Calculated properties

HSE12 run on In5GaN3Sb3 (P3m1) finished: computed bandgap = 0.00 eV
DFT-PBEsol run on CsSrCaO6Cl (R3) (remark: doubtful) finished: harmonic average of the effective mass of holes over crystal directions = 4.414 m₀
GLLB-SC run on GaCl3 (P21/c), at a pressure of 8 GPa finished: electron effective mass m* = 0.69 m₀
GAM run on ordered In0.4Ga0.6P0.8Sb0.2 (Cm), uniaxial strain ε = +2.4% along [010] finished: computed direct gap E_g,dir = 1.020 eV
rVV10 run on Ti5Se6Te4 (P-3m1) finished: compression modulus = 35 GPa
optPBE-vdW run on Ni2CuSn4 (R-3m) finished: electronic DOS in a window of about ±0.2 eV centered on the Fermi energy = 0.413 states/eV per atom
DFT-PBEsol run on ZrFe2Ge (Fm-3m) finished: compression modulus = 210 GPa
hybrid DFT (HSE06) run on Hf2CoGe2 (C2/m), at a pressure of 15 GPa finished: electronic DOS in a window of about ±0.2 eV centered on the Fermi energy = 0.348 states/eV per atom